Calculated properties

Q: What does DFT-HSE06 give for a C substitutional on O (C_O) in ordered Hf0.5Zr0.5O2 (space group Pc, no. 7) (on the O site with 1 Hf + 2 Zr neighbours at a mean 2.11 Å, net spin 0 μB at charge 0 and 1 μB at charge -1, in a metastable form at charge -1) (remark: one charge is never the lowest (negative U); a lower electronic state was found; such energies were too low in their lab check)?
A: The vertical photoionisation energy for electron release from charge state -1 is 3.94 eV.